Calculated properties

1. ordered Mg2Sn1.5Ge1.5O8 (P3m1, #156), neutral vacant O site (next to 2 Ge and 1 Mg), 26-atom supercell, elemental reference states: SevenNet-l3i5+D3(BJ) (machine-learned potential) defect formation energy 4.2 eV